{"compound": "thortveitite-type In2Si2O7", "system": "+2% [001] uniaxial strain, lateral dimensions fixed", "method": "HSE06 hybrid DFT", "calculated direct band gap [eV]": 4.671, "energy difference ΔE with respect to the unstrained lattice [meV atom⁻¹]": 3.623, "uniaxial stress (+ tensile, − compressive) [GPa]": 4.808}
{"compound": "Pb16Sr5Ba3", "space_group": "Pm", "method": "DFT (PBEsol)", "theoretical density [g/cm3]": 8.590, "⟨dNN⟩ [angstrom]": 3.236, "lattice parameter a [angstrom]": 9.416, "b-axis lattice constant [angstrom]": 7.176, "unit-cell edge length c [angstrom]": 11.92, "β angle of the conventional unit cell [deg]": 90.59}